Simulation summary

harmonic phonons in HSE06 (with PBEsol+U's Born charges) predicts that Magnéli phase V4O7 has a one-dimensional root-mean-square displacement of oxygen at 298 K (HSE06) of 0.069 Å and a HSE06 oxygen phonon band center of 460 1/cm.
r2SCAN+U gives lithium manganese titanium oxide (Li4Mn3Ti2O10) [P-1, #2] a net magnetization of 0.0 μ_B/atom.
r2SCAN meta-GGA predicts that magnesium indium chromium sulfide (Mg2InCr3S8) [R-3m, #166] has an elastic shear modulus of 34 GPa and a Young's modulus of elasticity of 90 GPa.
r2SCAN meta-GGA predicts that NaNbO(P2O7) [P21/c, #14] has a density of 2.91 g/cm³, an E_hull (compound itself excluded from the hull) of 26 meV atom⁻¹ and a cohesive energy of 5.63 eV atom⁻¹.
the bands' velocities (r2SCAN, with PBEsol's spin-orbit correction) gives intermetallic CaIrSn2 [Cmcm, #63] a plasma energy ħω_p (r2SCAN) of 3.72 eV.
DD-r2SCANH with spin-orbit coupling predicts that Cd4Se3S [Pmm2, #25] has a calculated band-gap energy of 1.9 eV.
r2SCAN meta-GGA gives zinc chromium nitride (ZnCrN2) [Pna21, #33] an elastic shear modulus of 71 GPa and a Young's modulus of elasticity of 188 GPa.
HSE06 hybrid DFT predicts that magnesium cadmium telluride (MgCd2Te3) [Cc, #9] has a calculated minimum direct band gap of 2.15 eV.